First-principles data

Formula; Symmetry; Functional; Result
Ba3IrN3; P63/m, #176; r2SCAN; unsigned on-site spin magnetic moment (Ir, w/ SOC) 0.17 μ_B
Rb3TlPa2Se6; C2/m; r2SCAN+rVV10; unsigned on-site spin magnetic moment (Pa, w/ SOC) 0.86 μ_B
Sr3Al2NpO9; P-3m1, #164; r2SCAN; unsigned on-site spin magnetic moment (Np, w/ SOC) 0.92 μ_B
Hf2CoB2; P4/mbm; r2SCAN; "unsigned on-site spin magnetic moment (Co, w/ SOC) 1.50 μ_B; net spin magnetic moment including spin–orbit interaction 1.30 μB per formula unit"
Am2Br5; P21/m, #11; r2SCAN+rVV10; "unsigned on-site spin magnetic moment (Am, w/ SOC) 6.08 μ_B; net spin magnetic moment including spin–orbit interaction 12.70 μB per formula unit"
RaEuSi4N7; P63mc; r2SCAN; "unsigned on-site spin magnetic moment (Eu, w/ SOC) 5.96 μ_B; net spin magnetic moment including spin–orbit interaction 5.97 μB per formula unit"
Hf5MnCo4; P4/mmm, #123; r2SCAN; "unsigned on-site spin magnetic moment (Mn, w/ SOC) 0.24 μ_B; net spin magnetic moment including spin–orbit interaction 3.31 μB per formula unit"
PbPaCl6; P-31c, #163; r2SCAN+rVV10; "unsigned on-site spin magnetic moment (Pa, w/ SOC) 0.86 μ_B; net spin magnetic moment including spin–orbit interaction 0.93 μB per formula unit"
Co2IrPd; P4/mmm, #123; r2SCAN; "unsigned on-site spin magnetic moment (Co, w/ SOC) 2.21 μ_B; unsigned on-site spin magnetic moment (Ir, w/ SOC) 0.79 μ_B; unsigned on-site spin magnetic moment (Pd, w/ SOC) 0.37 μ_B; net spin magnetic moment including spin–orbit interaction 5.39 μB per formula unit"
Na2ScPuSe4; P2/m, #10; r2SCAN+rVV10; "unsigned on-site spin magnetic moment (Pu, w/ SOC) 4.59 μ_B; net spin magnetic moment including spin–orbit interaction 4.85 μB per formula unit"
Eu5Sn2As6; Pbam, #55; r2SCAN+rVV10; "unsigned on-site spin magnetic moment (Eu, w/ SOC) 6.78 μ_B; net spin magnetic moment including spin–orbit interaction 34.68 μB per formula unit"
Ca2Cu2US5; C2/m, #12; r2SCAN; "unsigned on-site spin magnetic moment (U, w/ SOC) 1.80 μ_B; net spin magnetic moment including spin–orbit interaction 1.90 μB per formula unit"
LiYbF4; I41/a; r2SCAN; "unsigned on-site spin magnetic moment (Yb, w/ SOC) 0.89 μ_B; net spin magnetic moment including spin–orbit interaction 0.92 μB per formula unit"
VNi3Pt12; P4/mmm, #123; r2SCAN; "unsigned on-site spin magnetic moment (V, w/ SOC) 1.44 μ_B; unsigned on-site spin magnetic moment (Ni, w/ SOC) 1.02 μ_B"
LiCmSe2; I41/amd, #141; r2SCAN; absolute local spin moment on curium including SOC 6.57 μ_B
Mn3TeS8; R-3m, #166; r2SCAN+rVV10; "unsigned on-site spin magnetic moment (Mn, w/ SOC) 3.13 μ_B; net spin magnetic moment including spin–orbit interaction 9.00 μB per formula unit"
K3Tl3MnBr8; R-3m, #166; r2SCAN+U+rVV10; "unsigned on-site spin magnetic moment (Mn, w/ SOC) 4.60 μ_B; net spin magnetic moment including spin–orbit interaction 5.00 μB per formula unit"
RbNa2NpI6; R3, #146; r2SCAN+rVV10; "unsigned on-site spin magnetic moment (Np, w/ SOC) 3.73 μ_B; net spin magnetic moment including spin–orbit interaction 3.89 μB per formula unit"
VCoNiIr; Pmmm, #47; r2SCAN; "unsigned on-site spin magnetic moment (V, w/ SOC) 0.84 μ_B; unsigned on-site spin magnetic moment (Co, w/ SOC) 1.47 μ_B; unsigned on-site spin magnetic moment (Ni, w/ SOC) 0.21 μ_B; unsigned on-site spin magnetic moment (Ir, w/ SOC) 0.23 μ_B; net spin magnetic moment including spin–orbit interaction 0.84 μB per formula unit"
Mn3Fe2Sb(PO4)6; P1, #1; r2SCAN+U; "unsigned on-site spin magnetic moment (Mn, w/ SOC) 3.31 μ_B; unsigned on-site spin magnetic moment (Fe, w/ SOC) 3.45 μ_B"
Rb4Ac3PuO8; R-3m, #166; r2SCAN+U; unsigned on-site spin magnetic moment (Pu, w/ SOC) 4.31 μ_B
Cs3Y3PuO8; R-3m, #166; r2SCAN; "unsigned on-site spin magnetic moment (Pu, w/ SOC) 3.37 μ_B; net spin magnetic moment including spin–orbit interaction 3.83 μB per formula unit"
YIn2PuSe4; P2/m, #10; r2SCAN+rVV10; unsigned on-site spin magnetic moment (Pu, w/ SOC) 4.66 μ_B
AgPuBr6; C2/m; r2SCAN+rVV10; "unsigned on-site spin magnetic moment (Ag, w/ SOC) 0.24 μ_B; unsigned on-site spin magnetic moment (Pu, w/ SOC) 3.70 μ_B; unsigned on-site spin magnetic moment (Br, w/ SOC) 0.11 μ_B"